HfSiC₂ (space group P6₃mc), under an applied pressure of 10 GPa
functional: PBEsol
change in volume: -5.073 %

aluminum niobate (AlNbO₄) (space group P4̄m2), under an applied pressure of 8 GPa
functional: PBE
change in volume: -4.153 %

Ni (space group I4/mmm), at 2 GPa
functional: LDA
change in volume: -0.790 %

Ag₂PdPbO₄ (space group I4̄m2), under an applied pressure of 3 GPa
functional: PBEsol
change in volume: -3.027 %

Ga₂AlN₃ (space group P3m1), under an applied pressure of 6 GPa
functional: PBEsol
change in volume: -2.871 %

GaGeSbSe₄ (space group I4̄m2), under an applied pressure of 3 GPa
functional: LDA
change in volume: -4.188 %

ordered W₀.₅Mo₀.₅SeTe (space group P3m1), under an applied pressure of 3 GPa
functional: PBE+D3(BJ)
change in volume: -4.770 %

KTaS₃ (space group R3m), under an applied pressure of 6 GPa
functional: r²SCAN
change in volume: -7.834 %

Ge₂SbAlTe₅ (space group P3m1), under an applied pressure of 1.5 GPa
functional: rVV10
change in volume: -3.365 %

ordered Cs₀.₅Li₀.₅PbCl₃ (space group P4/mmm), under an applied pressure of 6 GPa
functional: PBE
change in volume: -18.84 %

AgCu₂AuSn₂ (space group I4mm), under an applied pressure of 1.5 GPa
functional: PBEsol
change in volume: -1.485 %

ReSTe (space group P6̄m2), under an applied pressure of 6 GPa
functional: PBE+D3(BJ)
change in volume: -8.687 %

CoNi₂WO₆ (space group R3), under an applied pressure of 4 GPa
functional: PBE
change in volume: -2.405 %

WSiC₂ (space group P3m1), under an applied pressure of 4 GPa
functional: PBEsol
change in volume: -1.603 %

W4S7Se (space group P3m1), at 1 GPa
functional: PBE+D3(BJ)
change in volume: -1.748 %

Bi₂RuVO₆ (space group P4/mmm), under an applied pressure of 4 GPa
functional: PBEsol
change in volume: -1.853 %

anti-ThCr2Si2-type Er₂BiO₂, under an applied pressure of 4 GPa
functional: PBEsol
change in volume: -5.524 %

Na₂PbSnO₄ (space group P6̄m2), under an applied pressure of 2.5 GPa
functional: PBE
change in volume: -3.731 %

ordered PbZr₀.₅Ti₀.₅O₃ (space group P4/mmm), under an applied pressure of 6 GPa
functional: r²SCAN
change in volume: -3.109 %